Simulation summary

r²SCAN run on orthorhombic perovskite SrTcO₃ (Pnma, #62) finished: MCIA on the nickel (001) substrate for mismatch up to 2% = 30 Å², in-plane strain for the best simple epitaxial match to the nickel (001) substrate = 12.3 %
r²SCAN run on Be4Co3S7 (C2) finished: MCIA on the nickel (001) substrate for mismatch up to 2% = 230 Å², in-plane strain for the best simple epitaxial match to the nickel (001) substrate = 12.2 %